First-principles data

| Crystal | System | Theory | Remark | Reaction energy from the separated reactants to the adsorbed products [eV] |
|---|---|---|---|---|
| clean Ru(0001) surface | reaction [C5H14NSi]* + AlMe3 → Me* + [C5H14NSi]AlMe2* (AlMe3 = trimethylaluminium) at a full inhibitor layer of (dimethylamino)trimethylsilane (bound by SiMe3(NMe2) → SiC5H14N* + ½ H2; 1.9 per nm²), 1.57 nm² cell | r2SCAN+rVV10 | not checked against measurements; other bonds change too | -0.94 |